Simulation summary

TlInBr3 (#14), (011)-oriented surface by r2SCAN+rVV10 => electron affinity Eea calculated with a semilocal XC functional 3.38 eV, ionisation energy I at the semilocal level 6.45 eV
ZnInGa2As3Te (#7), (010)-oriented surface by r2SCAN+rVV10 => electron affinity Eea calculated with a semilocal XC functional 4.23 eV, ionisation energy I at the semilocal level 5.00 eV
cadmium dichloride (#164), (0001)-oriented surface by r2SCAN+rVV10 => electron affinity Eea calculated with a semilocal XC functional 4.14 eV, ionisation energy I at the semilocal level 8.33 eV
K3Dy(AsO4)2 (#164), (0001)-oriented surface by DFT-r2SCAN (remark: the crystal distorts in a learned potential; 4f levels left out) => electron affinity Eea calculated with a semilocal XC functional 1.63 eV, ionisation energy I at the semilocal level 6.28 eV
tungsten sulfide selenide (#164), (0001)-oriented surface by r2SCAN+rVV10 (remark: about 0.7 eV less on a face of like energy) => electron affinity Eea calculated with a semilocal XC functional 4.42 eV, ionisation energy I at the semilocal level 5.40 eV
Cu(BF4)F2 (P21/c), (100) surface by r2SCAN+rVV10 => electron affinity Eea calculated with a semilocal XC functional 10.01 eV, ionisation energy I at the semilocal level 11.19 eV
Li2ZnGeSe2S2 (#7), (010)-oriented surface by r2SCAN+rVV10 => electron affinity Eea calculated with a semilocal XC functional 3.71 eV, ionisation energy I at the semilocal level 6.37 eV
Sr4Sm4Ga3AlO16 (P1), (01-1) surface by r2SCAN+rVV10 (remark: about 0.7 eV more on a face of like energy; 4f levels left out) => electron affinity Eea calculated with a semilocal XC functional 1.37 eV, ionisation energy I at the semilocal level 5.79 eV
scheelite-type dysprosium orthoniobate, (001)-oriented surface by DFT-r2SCAN (remark: 4f levels left out) => electron affinity Eea calculated with a semilocal XC functional 3.39 eV, ionisation energy I at the semilocal level 7.75 eV
B1 barium monotelluride, (100)-oriented surface by r2SCAN+rVV10 => electron affinity Eea calculated with a semilocal XC functional 2.67 eV, ionisation energy I at the semilocal level 4.58 eV [expt.: BaTe (cubic, Fm-3m): electron affinity 1.43 eV (298 K), ionisation energy 4.8 eV (298 K, photoelectric threshold)]
tetragonal perovskite sodium metatantalate, (100)-oriented surface by r2SCAN+rVV10 (remark: about 0.3 eV less on a face of like energy; a learned potential puts a cut that couldn't be used 0.14 J/m² lower) => electron affinity Eea calculated with a semilocal XC functional 4.17 eV, ionisation energy I at the semilocal level 7.01 eV
zinc orthosilicate phase II, (110)-oriented surface by r2SCAN+rVV10 (remark: about 1.3 eV less on a face of like energy) => electron affinity Eea calculated with a semilocal XC functional 4.76 eV, ionisation energy I at the semilocal level 8.14 eV